Task: estimate the DFT (PBEsol) result for Cd2Zn3Se3Te2 (space group R3m) (-0.5% biaxial strain in the (11-20) plane).
Answer: lowest zone-center optical phonon frequency (negative if imaginary) 24.33 cm^-1